## Mg_Ga near the Si3N4/GaN polar-face interfaces, 0.9 Å deep in GaN, interface 1, Ga-face (0001) GaN/Si3N4
DFT-HSE06 results
remark: one site in one model; shallow levels aren't counted
stable charge state q at EF = EV (GaN): 0.00 e
stable charge state at the CBM of GaN: -1 e

## O vacancy with added N near the Al2O3/GaN(0001) interface, amorphous Al2O3 on GaN(0001) (Ga face), interface no. 1, 0.8 Å from the interface into the Al2O3
DFT-r2SCAN results
remark: one site in one model; shallow levels aren't counted
stable charge state q at EF = EV (GaN): 1 e
stable charge state at the CBM of GaN: -1 e